[TPSS] Sr2Al2Si2PN5 (P1, #1) (remark: doubtful: it includes the strain energy of another functional's geometry): energy of mixing from SrAlSiN3 and SrAlSiP3 in the P21 structure = 95.36 meV/atom